DFT results

DFT (r2SCAN) gives Sr2HgAsSb(010) surface in Cmc21, No. 36 (16.7 Å thick film) a calculated direct gap Eg,dir of 0.487 eV.
r²SCAN+rVV10 predicts that an atomically thin sheet of InNbO3 in R-3, No. 148 (1L nanosheet) has an energy of cleavage of 0.28 J/m^2.